1. gaseous CrO2Cl(NH2)⁻, doublet, anion of: amidochlorodioxochromium: ωB97X-D3(BJ) Hirshfeld ρ_s(Cl) 0.04, Hirshfeld spin population of the amido group 0.02
2. gaseous FeCpCl(CO)2⁻, doublet, anion of: dicarbonylchloro(cyclopentadienyl)iron: ωB97X-D3(BJ) Hirshfeld ρ_s(Cl) 0.08, Hirshfeld spin per CO -0.07